Q: What does LDA give for the (11-20) Mg2Cd3S4Se surface (space group R3m, No. 160) (4.1 Å thick film) (remark: doubtful: it includes the strain energy of another functional's geometry)?
A: The surface energy γ is 0.55 J/m².